DFT results

Compound & Method & Remark & Result \\
\hline
SiH$_{4}$ on Ni/Si-terminated NiSi(111) & rev-vdW-DF2 & - & ΔE$_{ZPE}$ upon adsorption 0.02 eV; net atoms-in-molecules (AIM) charge of the adsorbate -0.01 e; work-function difference between the surface with and without the adsorbate, one adsorbate per 1.16 nm² -0.17 eV; ω$_{max}$ of the adsorbate (harmonic) 2184 cm-1 \\
SiF$_{2}$(ads) on the mixed Si–Ti termination of C54-TiSi$_{2}$(131) (unit cell edges a < b < c) & rev-vdW-DF2 & - & ΔE$_{ZPE}$ upon adsorption 0.05 eV; net atoms-in-molecules (AIM) charge of the adsorbate -0.52 e; work-function difference between the surface with and without the adsorbate, one adsorbate per 1.11 nm² 0.46 eV; ω$_{max}$ of the adsorbate (harmonic) 806 cm-1 \\
AlCl3 adsorbed on Al-terminated θ-CuAl2(001) & rev-vdW-DF2 & - & ΔE$_{ZPE}$ upon adsorption 0.01 eV; net atoms-in-molecules (AIM) charge of the adsorbate -1.27 e; work-function difference between the surface with and without the adsorbate, one adsorbate per 1.46 nm² 0.70 eV; ω$_{max}$ of the adsorbate (harmonic) 507 cm-1 \\
adsorbed MoOI$_{2}$ on Si-terminated tetragonal MoSi$_{2}$(112) & rev-vdW-DF2 & some starts fell apart, so it may be short-lived & ΔE$_{ZPE}$ upon adsorption 0.04 eV; net atoms-in-molecules (AIM) charge of the adsorbate -1.40 e; work-function difference between the surface with and without the adsorbate, one adsorbate per 1.24 nm² 0.23 eV; ω$_{max}$ of the adsorbate (harmonic) 660 cm-1 \\
Rh(211) with adsorbed CH$_{2}$CHCHCO & rev-vdW-DF2 & - & ΔE$_{ZPE}$ upon adsorption 0.04 eV; net atoms-in-molecules (AIM) charge of the adsorbate -0.37 e; work-function difference between the surface with and without the adsorbate, one adsorbate per 1.07 nm² -0.51 eV; ω$_{max}$ of the adsorbate (harmonic) 3078 cm-1 \\
SiClF$_{3}$ adsorbed on the Si-terminated NiSi$_{2}$(111) surface & rev-vdW-DF2 & - & ΔE$_{ZPE}$ upon adsorption 0.02 eV; net atoms-in-molecules (AIM) charge of the adsorbate -0.05 e; work-function difference between the surface with and without the adsorbate, one adsorbate per 1.15 nm² 0.01 eV; ω$_{max}$ of the adsorbate (harmonic) 962 cm-1 \\
CpH adsorbed on Al-terminated Al3Ta(110) & rev-vdW-DF2 & - & ΔE$_{ZPE}$ upon adsorption 0.02 eV; net atoms-in-molecules (AIM) charge of the adsorbate -1.01 e; work-function difference between the surface with and without the adsorbate, one adsorbate per 1.4 nm² 0.05 eV; ω$_{max}$ of the adsorbate (harmonic) 3108 cm-1 \\
SiO on Al/Ni-terminated NiAl(110) & rev-vdW-DF2 & - & ΔE$_{ZPE}$ upon adsorption 0.04 eV; net atoms-in-molecules (AIM) charge of the adsorbate -0.58 e; work-function difference between the surface with and without the adsorbate, one adsorbate per 0.94 nm² 0.11 eV; ω$_{max}$ of the adsorbate (harmonic) 826 cm-1 \\